Computed values

Crystal	Symmetry	System	Functional	Remark	Result
Ti–Sb pair (neutral atoms, isolated)	-	lowest electronic state found, positive if the Sb end is positive	scalar-relativistic r²SCAN	-	dipole at 0.25 Å internuclear separation 0.17 D; dipole at 0.3 Å internuclear separation 2.12 D; dipole at 0.35 Å internuclear separation 1.28 D; dipole at 0.4 Å internuclear separation 1.04 D; dipole at 0.45 Å internuclear separation -1.63 D; dipole at 0.5 Å internuclear separation -5.14 D
α-quartz SiO₂	-	P atom occupying a Si lattice site adjacent to a Mg atom occupying a Si lattice site (P_Si–Mg_Si), charge -1, atom: O with 1 P at 1.47 Å and 1 Mg at 1.97 Å, 1.5 Å from the defect	PBEsol ΔSCF on r²SCAN geometries	such values missed their lab check	binding-energy shift of the O 1s photoemission peak from its position in the defect-free material -1.15 eV
asymmetric 27.8° grain boundary (2 -8 7)/(-10 4 1) (Σ13) in CsCl-type IrAl	-	-	LAK + Landauer transport	the same calculation in r2SCAN missed its lab check on pure metals' clean boundaries; a form of nearly equal energy has another resistance; may not be converged	areal resistance 9.39 fΩ m²; average electron reflection coefficient, incident from the (2 -8 7) grain 72.4 %; average electron reflection coefficient, incident from the (-10 4 1) grain 72.8 %; specific Landauer conductance (per unit area) 0.07733 ×10¹⁵ S/m²
aqueous equilibrium [TeCl3(OH)(H2O)] + Cl⁻ + H⁺ ⇌ [TeCl4(H2O)2]	-	-	DLPNO-CCSD(T)/CBS//B3LYP-D4 plus ωB97M-V/SMD solvation with no outer waters and a literature proton hydration energy	not checked against measurements, and ωB97M-V/SMD's mean absolute error on binding constants is 8.1 log units	base-10 logarithm of the equilibrium constant at 25 °C -0.2
β-Si3N4	P63/m	P on Si's site next to interstitial O, charge 0, spin 1/2, about Cs symmetry, nucleus: P with 1 O at 1.49 Å and 3 N at 1.66 to 1.69 Å, part of the defect, 3.0 Å from the atom with the most spin	DD-PBE0 on HSE06 geometries	-	integrated spin magnetization in the atom's Voronoi volume -0.001 electrons
amorphous HfO₂ with 6.7 OH per 100 Å² of surface	-	(cyclopentadienyl)tris(dimethylamido)hafnium adsorbed on a full inhibitor layer of butanethiol (bound by BuSH + OH* → C4H9S* + H2O; 3.3 per nm²), less one molecule per cell,, 1.19 nm² cell	transition-state theory on r²SCAN+rVV10	not checked against measurements; one patch of a glass that a learned potential made; with estimated vibrations	Arrhenius Ea for molecular desorption at 250 °C 0.67 eV; log10 of the desorption prefactor of the molecularly adsorbed species in s⁻¹ at 250 °C 19.1; lg(k_des/s⁻¹), molecular desorption, T = 150 °C 11.1; lg(k_des/s⁻¹), molecular desorption, T = 250 °C 12.6
F_O in low-density a-InGaZnO₄ (5.53 g/cm³)	-	at an O site originally bonded to Zn at 1.98 Å, In at 2.15 Å, In at 2.40 Å, In at 2.40 Å	HSE	a learned potential made the glass; not checked against measurements; one site in one model	transition level (+/-) below Ec -0.65 eV
an adlayer of C2H4 on Si-terminated MnP-type RhSi(011) (axes b < a < c)	-	1.58 nm² cell	optB88-vdW//rev-vdW-DF2	not checked against measurements; lies above a mixture of thinner and denser layers in rev-vdW-DF2	average adsorption energy per adsorbate at a coverage of 1.9 nm⁻² (negative if bound) -1.04 eV; average adsorption energy per adsorbate at a coverage of 2.5 nm⁻² (negative if bound) -0.94 eV; average adsorption energy per adsorbate at a coverage of 3.8 nm⁻² (negative if bound) -0.93 eV
He–Pb pair (neutral atoms, isolated)	-	lowest electronic state found, the interaction energy over the bare nuclei's repulsion	scalar-relativistic r²SCAN	not checked against measurements; lacks spin-orbit coupling, which matters here	interatomic screening function at 1.2 Å separation 0.00615; interatomic screening function at 1.3 Å separation 0.00443; interatomic screening function at 1.4 Å separation 0.00318; interatomic screening function at 1.5 Å separation 0.00228; interatomic screening function at 1.6 Å separation 0.00163; interatomic screening function at 1.8 Å separation 0.000816
Si(111) with every top Si atom bearing a single F	-	etch step (*Si)SiF3 + HF(g) → *SiH + SiF4(g) (HF breaking the last Si-Si back bond; once the site has reacted with 2 F2), 1.15 nm² cell	HSE06-D3(BJ)//r²SCAN+rVV10	r2SCAN+rVV10 missed its lab check on barriers; a lower path may exist; an adsorbed atom starts beneath the surface	intrinsic activation energy (relative to the adsorbed reactant) 1.67 eV; transition-state energy relative to the separated reactants 1.52 eV; activation energy of the reverse reaction, measured from the adsorbed products 3.67 eV; maximum energy climb along the path through desorption, from any state to a later one 1.67 eV
AlHCl₂* → AlHCl* + Cl* step on an Al₃Ta(110) slab	-	-	non-spin-polarized r²SCAN+rVV10//rev-vdW-DF2 in VASP	the same calculation in rev-vdW-DF2 missed its lab check; these minima needn't be the lowest	forward barrier height from the neighbouring reactant-side minimum to the transition state 0.606 eV; reverse barrier from the local minimum just after the transition state 0.013 eV
gas-phase dissociation c-C5F10⁺ → C5F9⁺ (SMILES F[C]1C(F)(F)C(F)(F)C(F)(F)C1(F)F) + F	-	parent molecule: decafluorocyclopentane	ωB97M-V//ωB97X-D3(BJ)	not checked against measurements	dissociation energy (T = 0 K) 3.08 eV
beta-SiC	-	Hf atom occupying a Si lattice site (Hf_Si), neutral	HSE	from a small supercell, whose images affect the defect strongly	direction-independent on-site spring constant k of hafnium 29.2 eV/Å²
gaseous NH	-	name: imidogen	ωB97M-V//ωB97X-D3(BJ)	-	N 2p component of the MO emptied upon vertical ionization 99 %; root-mean-square orbital radius r_rms of the electron removed by vertical ionization 0.9 Å
monoclinic ZrO2	P21/c	Se on O's site, charge 0, on the O site with 3 Zr at 2.05 to 2.16 Å, atom: O with 4 Zr at 2.08 to 2.28 Å, 4.4 Å from the defect	HSE06 ΔSCF on r²SCAN geometries	such values missed their lab check	oxygen 1s core-electron binding energy minus its value at the same site in the defect-free lattice 0.31 eV; O 1s core-level shift with respect to the site-averaged pristine bulk value 0.56 eV
C	Fd-3m	Mg on C's site, charge +1, 3 unpaired electrons, no free-carrier scattering, 1e20 defects/cm³	HSE06 (partly with r²SCAN force constants) + T-matrix and Boltzmann transport	the same calculation in r2SCAN missed its lab check on dopants that give free carriers; leaves out scattering by the defect's spin or reorientation; from a small supercell, whose images affect the defect strongly	average phonon-defect relaxation rate 1/τ at 4 THz, mass mismatch only 0.045 ns⁻¹; average phonon-defect relaxation rate 1/τ at 6 THz, mass mismatch only 0.26 ns⁻¹; average phonon-defect relaxation rate 1/τ at 8 THz, mass mismatch only 0.97 ns⁻¹; average phonon-defect relaxation rate 1/τ at 12 THz, mass mismatch only 9.3 ns⁻¹; average phonon-defect relaxation rate 1/τ at 16 THz, mass mismatch only 61 ns⁻¹; average phonon-defect relaxation rate 1/τ at 24 THz, mass mismatch only 48 ns⁻¹